1. TiReS<sub>3</sub>Se (space group P3m1, trigonal): r²SCAN+D3(BJ) magnetic moment per atom 0.13 Bohr magnetons per atom
2. stannite CZGeS (space group I-42m, tetragonal): HSE06 calculated E<sub>g</sub>^dir 1.640 eV; vs experimental value: band gap = 2.25 eV (stannite, 300 K, direct)